PBEsol ΔSCF on r2SCAN+rVV10 geometries run on pristine surface of amorphous InGaZnO4, Si atom (bonded to 3 C and Cl) of intact adsorbed SiMe3Cl, coverage 0.86 per nm² (remark: its lab check passed, but had no case like this; one small patch, and a learned potential made the glass; at best metastable, as a reacted form is lower) finished: silicon 2p3/2 ionisation energy referred to the adsorbate-free surface's vacuum level after calibration against a single measured line = 107.35 eV